Simulation summary

RhAg$_{2}$F$_{8}$ in C2/m | SevenNet-0 (machine-learned potential) | lowest optical-branch frequency at the BZ center (negative for an imaginary mode): 25.34 1/cm